| Compound | Symmetry | System | Theory | Remark | Result | expt. |
|---|---|---|---|---|---|---|
| UFe2Ge2 | I4/mmm | +2% uniaxial strain along [001] | PBEsol | - | lattice constant a 3.963 Å; lattice constant c 9.659 Å; density 10.84 g/cm³; mean distance to the nearest neighbour 2.455 Å; shortest distance from Fe to its first shell of neighbours 2.303 Å; longest distance from Fe to its first shell of neighbours 2.303 Å | unstrained UFe2Ge2 (ThCr2Si2 type, I4/mmm): a = 4.024, c = 9.964 Å |
| Ti8Al4CN3 | P-3m1 | -2% uniaxial strain along [1-100] | optB86b-vdW | - | density of states within about 0.4 eV of the Fermi level 0.444 states/eV per atom | - |
| Sn5CdO6 | - | ultrathin sheet | r²SCAN+rVV10 | - | calculated smallest direct gap 1.733 eV | - |
| Mg7CdS6Se2 | P3m1, trigonal | +3% isotropic strain within the (0001) plane | HSE06 | - | calculated smallest direct gap 3.384 eV; hole mass (harmonic mean over directions) 0.765 m_e; energy relative to the unstrained cell 13.11 meV/atom; mean in-plane stress, positive in tension 2.908 GPa | - |
| Zn2Pt2Co2ZrHf | P-4m2, tetragonal | cell parameters taken from HfZrCo2Ni2Zn2 | r2SCAN | - | density of states within about 0.2 eV of the Fermi level 0.264 states/eV per atom; spin polarisation near the Fermi level 89.28 %; largest spin moment on one atom 1.208 μB | - |
| Ni5Co4Cu3 | Pmm2, orthorhombic | pressurized to 5 GPa | AM05 | - | density of states within about 0.4 eV of the Fermi level 1.342 states/eV per atom; spin polarisation near the Fermi level -62.89 %; largest spin moment on one atom 1.646 μB | - |
| Al4Se3S | P3m1, trigonal | - | r²SCAN+D3(BJ) | - | density 3.257 g/cm³; mean distance to the nearest neighbour 2.407 Å; lattice constant a 3.693 Å; mean distance from the Al site to its 4 nearest neighbours 2.449 Å | - |
| Pb4Sn3S6Se | Cm | +1% uniaxial strain along [010] | r2SCAN | - | energy relative to the unstrained cell 0.465 meV/atom; uniaxial stress, positive in tension 0.594 GPa | - |
| ZnLi3Sc4 | P4/mmm, tetragonal | - | optB88-vdW | - | density of states within about 0.2 eV of the Fermi level 1.342 states/eV per atom | - |
| InTlF6 | R-3, rhombohedral | - | HSE06 | - | calculated band gap 4.56 eV | - |
| GaHg2CuSe4 | Cm, monoclinic | - | r2SCAN | - | mean distance from the Ga site to its 4 nearest neighbours 2.489 Å | - |
| Al3Ni2Ir3Ti2 | P4mm, tetragonal | - | r²SCAN+rVV10 | - | calculated band gap 0.00 eV | - |
| GaCoLuO4 | Cm, monoclinic | pressurized to 12 GPa | HSE06 | - | volume 11.3 Å³/atom | - |
| MnGeSb2O8 | Cmmm | - | PBEsol | not the ground state | lowest optical phonon at the zone centre (negative if imaginary) 126.2 cm⁻¹ | - |
| RbCrS2O8 | P-3 | - | LC-ωPBE | - | largest spin moment on one atom 2.827 μB | - |
| SnZn2SiSb4 | I-4, tetragonal | - | r2SCAN | doubtful | mean electron mass 0.04 m_e | - |
| La3Ni2N6 | I4/mmm | - | r2SCAN | - | lattice constant a 3.810 Å; lattice constant c 20.18 Å; density 7.005 g/cm³; mean distance to the nearest neighbour 2.063 Å; shortest distance from La to its first shell of neighbours 2.461 Å; longest distance from La to its first shell of neighbours 2.713 Å | - |
| CdAsP | R3m | - | PET-OMAD-S (machine-learned potential) | - | volume 20.1 Å³/atom | - |
| AgLa3N3 | P4/mmm, tetragonal | - | PBEsol | without LO-TO splitting | top optical phonon 547 cm-1 | - |
| CoPd2PtTe6 | R-3 | at 2 GPa | r2SCAN | - | lattice constant a 6.906 Å; lattice constant c 16.45 Å; density 9.034 g/cm³; mean distance to the nearest neighbour 2.601 Å; shortest distance from Co to its first shell of neighbours 2.555 Å; longest distance from Co to its first shell of neighbours 2.555 Å | - |
| strontium molybdate | I4_1/amd, tetragonal | - | optB88-vdW | - | mean electron mass 1.26 m_e | - |
| Ag3ScAs2O8 | C2/m, monoclinic | +1.6% isotropic strain within the (100) plane | r2SCAN | - | mean electron mass 0.39 m_e | - |
| TaHfSTe3 | P3m1, trigonal | - | LDA | doubtful: it includes the strain energy of another functional's geometry | energy of formation -0.71 eV/atom | - |
| Bi2CaGeO6 | R3, rhombohedral | cell parameters taken from CaBi2NbO6 | GW (G0W0@HSE06) | - | calculated smallest direct gap 3.993 eV; median energy of the optical transitions 7.319 eV | - |